{"formula": "SrAg2Au2", "sg": "I4/mmm", "xc": "DFT (r2SCAN)", "density of states within about 0.2 eV of the Fermi level [states/eV per atom]": 0.381, "Drude plasma energy (mean over directions) [eV]": 5.333, "Drude plasma energy (in the basal plane) [eV]": 4.461, "Drude plasma energy (along c) [eV]": 6.747, "resistivity times mean free path, ρλ (mean over directions) [10⁻¹⁶ Ω m²]": 15.39, "resistivity times mean free path, ρλ (in the basal plane) [10⁻¹⁶ Ω m²]": 21.33}